DFT results

formula, symmetry, theory, remark, result
KMnTe2, I-4m2, r²SCAN+rVV10, "metallic, and in good metals electrons carry most of the heat", bulk over shear modulus 2.92; longitudinal sound speed 2.92 km/s; transverse sound speed 1.42 km/s; mean sound speed 1.59 km/s; Debye temperature 148 K; minimum lattice thermal conductivity 0.31 W/(m K)
Ag4Mo2O9, P-1, DFT-r2SCAN, -, net magnetic moment 0.02 μB per atom
La3Pd4Sn4, Immm, DFT-r2SCAN, -, volume 23.4 Å³ per atom
Br4Li2Sn, C2/m, r²SCAN+rVV10, -, field gradient Vzz (Li) 0.072 ×10²¹ V/m²; field gradient's asymmetry (Li) 0.64; quadrupole coupling size (Li) 0.070 MHz; highest NQR line (Li) 0.037 MHz; field gradient Vzz (Sn) 2.50 ×10²¹ V/m²; field gradient's asymmetry (Sn) 0.09